| Compound | System | Theory | Remark | Free-surface segregation energy from an interstitial site in bulk NiSi (negative if bound), solute on the NiSi fracture surface [eV] |
|---|---|---|---|---|
| interstitial N at the coincidence interface of Pnma NiSi(010) with Ta-terminated WC-type TaN(0001) | A = 1.42 nm² per solute, coincidence lattice of 5:19 surface meshes, azimuthal rotation 7.4°, TaN strained by 3.5% and -3% | r2SCAN | not checked against measurements; an idealized interface, with no sites tried inside the TaN; the host has moments that may be an artifact; the conductor would break within itself first | -2.21 |